Compound, Symmetry, System, Method, Remark, Result
isolated Ag atom on substrate-free 1T-PtS2 single layer with a cross-layer S vacancy pair on nearest-neighbour top and bottom sites, -, -, r2SCAN+rVV10, this method missed its lab check; the empty opening is metastable, "binding energy at the most stable site, relative to the free atom (positive = bound) 3.14 eV; penetration transition-state energy vs. free atom -1.28 eV; relative energy of the deepest site (zero: Ag atom in its bulk) 0.03 eV; saddle-point energy for Ag permeation through the sheet, relative to bulk Ag 1.88 eV; energy of the lowest-energy site referenced to the adatom on the pristine sheet -1.75 eV; energy change from an adatom on the pristine sheet to the transition state for crossing the sheet 0.11 eV"
CdS, P63mc, "slip by 1/3[-12-10] on (10-10), between atomic planes 2.42 Å apart, under 3% tensile strain along the plane's normal, counting the work against that constant stress", r²SCAN, not checked against measurements, γ_usf with in-plane atomic positions held fixed and relaxation along the plane normal 560 mJ/m²; position of the unstable stacking fault as a fraction of the slip vector (normal relaxation only) 0.5; ideal shear strength (atoms relaxed only normal to the slip plane) 4.50 GPa
W_Sc defect 2.6 Å beneath the Al/Sc-terminated (111) surface of Al3Sc, -, -, r2SCAN+rVV10 on rescaled rev-vdW-DF2 geometries, the same calculation in rev-vdW-DF2 missed its lab check on pure metals, W_Sc defect formation energy with chemical potentials from solid W and solid Sc 1.63 eV; segregation energy relative to the equivalent site 4.9 Å below the surface (negative if this site is favored) -0.43 eV
gaseous Al(iBu)2⁻, -, anion of: diisobutylaluminium, ωB97M-V//ωB97X-D3(BJ), -, spin multiplicity of the ground state 1
"one gallium atom on an unsupported, defect-free monolayer of 1H-WSe2", -, -, RPBE on r2SCAN+rVV10 geometries, not checked against measurements, energy barrier for passing through the monolayer from the landing site 3.87 eV
amorphous InGaZnO4, -, "Zn atom (neighbours O at 1.93, 1.95, 1.98 and 2.03 Å; H at 1.80 Å; nearest metal Ga at 2.74 Å; 1.8 Å from the defect) at interstitial H (charge 0; as H on metal; nearest metals Zn at 1.8 Å, Ga at 2.5 Å, Ga at 2.6 Å, Ga at 2.8 Å and Zn at 2.9 Å)", r²SCAN, a learned potential made the glass; the structure isn't a minimum in HSE06; the isotropic part lacks core polarization; this form is never the stable one in HSE06, ⁶⁷Zn Fermi contact coupling constant -47.5 MHz; zinc-67 principal hyperfine parameter A of smallest magnitude -30.7 MHz; intermediate-magnitude principal value of the ⁶⁷Zn hyperfine tensor -49.5 MHz; ⁶⁷Zn hyperfine coupling Azz (largest-magnitude principal value) -62.3 MHz
Ni2Al3, P-3m1, "Ni on Al's site, the 2d Al site", PBEsol + dilute-defect thermodynamics, not checked against measurements, effective defect formation energy in the stoichiometric compound at low temperature 2.46 eV
wurtzite GaN with Er on 8.33% of the cation sites, -, "stress-free, one quasi-random Ga44Er4N48 cell, uniform polarization reversal through the layered hexagonal structure", r2SCAN+rVV10, -, average displacement of the anions with respect to the cations 1.259 Å; mean effective charge of an anion over its switching displacement -2.98 e
clean Rh(111), -, "B atom (bonded to 3 H, and to 3 Rh of the surface) of intact adsorbed BH3, θ = 1.01 nm⁻²", r2SCAN ΔSCF on r2SCAN+rVV10 geometries, not checked against measurements, "XPS chemical shift of B 1s vs. B bonded to 3 H in BH3(g) (adsorbate-free surface work function added) -3.87 eV; boron 1s chemical shift (initial-state part, relative to boron bonded to 3 H in BH3 vapour, after adding the work function of the surface without adsorbates) 1.38 eV; B 1s binding-energy shift due to final-state effects, relative to boron bonded to 3 hydrogen atoms in gaseous BH3, after adding the work function of the surface without adsorbates -5.25 eV"
amorphous Al2O3 with 7.2 OH per nm², -, "reaction WCl5 → WCl4* + Cl*, 1.11 nm² cell", ωB97M-V//r2SCAN+rVV10, r2SCAN+rVV10 missed its lab check on barriers; a higher saddle may lie on the way; an unconfirmed saddle; includes a surface proton's move; one patch of a glass that a learned potential made; other bonds change too; the adsorbed molecule has a nearly broken bond; the slab has a lower form, surface reaction barrier starting from the adsorbed state 0.41 eV
4H-silicon carbide, -, "Si_{i}, 4H polytype, charge +4, C3v symmetry, atom: the defect's Si, with 4 C and 6 Si as neighbours", RPBE at r2SCAN's lattice, -, highest local vibrational mode (LVM) frequency with only this atom allowed to move 555 cm⁻¹
t-hafnium oxide, -, H_{O}, HSE06, this charge state isn't settled, "nearest-neighbour distance dNN of H (neighbour: Hf), charge -5 1.92 Å; Δr(H) from the lattice site, q = -5 1.24 Å"
Mo self-diffusion along the Σ5 (210)[001] symmetric tilt grain boundary in bcc Mo, -, -, RPBE, the same calculation in r2SCAN missed its lab check; may depend on the cell's width, self-interstitial formation energy in Mo 1.95 eV
gas-phase reaction Ir(C5Me5)(C2H4)2 + NH3 → Ir(NH2)(C2H4)2 + C5Me5H, -, -, r2SCAN-D4//ωB97M-V, not checked against measurements; the saddle lies below the separated products; the barrier from the reactants' complex may be much higher, "ΔH‡ (298 K), one step, relative to separated reactants 165.3 kJ mol⁻¹"
"vacancy-compensated Al-doped ZrO2 in the antipolar Pbca structure, 6.25% Al on cation sites, 1.56% V_O on O sites", -, "in-plane cell vectors of the polar phase's (001) plane scaled by -3% biaxial strain, own orientation of lowest energy, one special quasi-random Zr30Al2O63 cell", PBEsol, not checked against measurements, "energy difference from the polar Pca2_1 film, E − E_film(Pca2_1) -55.5 meV per formula unit"
monoclinic P21/c HfO2 co-doped with Sc (12.5%) and Ta (12.5%) on the cation sublattice, -, "fully relaxed, single Hf24Sc4Ta4O64 SQS", HSE06, not checked against measurements, calculated Eg (counting any defect levels) 5.0 eV
hydroxylated m-ZrO2(-111) at a bridging OH coverage of 4.5 nm⁻², -, "O atom (bonded to C, and to Zr of the surface; accepting an H bond from O) of intact adsorbed HCOOH, θ = 0.75 nm⁻²", HSE06 ΔSCF on r2SCAN+rVV10 geometries, "not checked against measurements; at best metastable, as a reacted form is lower; a bond of the surface opens", O 1s binding energy shift relative to O bonded to C in gas-phase HCOOH -3.16 eV
interstitial Mg in amorphous Al2SiO5, -, averaged over the lowest-energy site in each cell, r2SCAN+rVV10 on r2SCAN geometries, "not checked against measurements; a learned potential made the glass; a charge between them is left out, as it didn't stay on the guest", charge-state transition level (2+/0) referenced to the VBM 3.29 eV
bare W(110), -, "Cl atom (in Cl3MoO; bonded to Mo, and to W of the surface) of the adsorbed product of the step MoOCl4 → MoOCl3* + Cl*, coverage 0.88 per nm²", RPBE ΔSCF on r2SCAN+rVV10 geometries, not checked against measurements; not fully relaxed in its magnetic state; the product may have lower forms, "chemical shift of the chlorine 2p3/2 binding energy relative to chlorine bonded to molybdenum in MoOCl4 vapour, corrected by adding the work function of the adsorbate-free surface -2.27 eV"
gas-phase dissociative ionization e⁻ + Htfac → tfac⁺ (rearranged) + H + 2 e⁻, -, "parent molecule: trifluoroacetylacetone (enol), tfac: the neutral radical of the trifluoroacetylacetonato ligand", ωB97M-V//ωB97X-D3(BJ), -, thermodynamic energy threshold E_thr at 0 K 12.89 eV
CH3CH(CH2)OH/Ir(111) adsorption system, -, -, r2SCAN+rVV10//rev-vdW-DF2, the same calculation in rev-vdW-DF2 missed its lab check, "formation energy taking CH4(g), H2O(g) and H2(g) as reference states 1.57 eV"
"Si(111), with one H on each top Si atom, then modified (added H: 6.9 per nm²)", -, "recoil ejection of SiH3 from the surface, 1.15 nm² cell, 0 K, initial velocity along the outward normal given to the whole SiH3 unit, which is anchored by 1 Si-Si bond and whose Si sits 0.68 Å below the top atom", HSE06 on r2SCAN geometries, the same calculation in r2SCAN missed its lab check on differences between elements' cohesive energies, energy cost of removing a neutral SiH3 group with both fragment and surface held rigid 2.89 eV
"polar orthorhombic (Pca21) ZrO2 with Ce on 12.5% of the cation sites, with the dopants clustered on neighbouring sites", -, "stress-free, Zr28Ce4O64 cell, uniform polarization reversal through the tetragonal structure", PBEsol, the same calculation in r2SCAN+rVV10 missed its lab check; real films switch at far lower fields, "intrinsic coercive field from max. dE/dP along the path, forward switching 6.3 MV/cm; Ec (intrinsic, max. path slope, backward) 6.4 MV/cm"
gas-phase EI fragmentation WH2Cl + e⁻ → [WHCl]⁺ + H + 2e⁻, -, -, PBE0-D3(BJ)//ωB97X-D3(BJ), not checked against measurements, thermodynamic energy threshold E_thr at 0 K 11.07 eV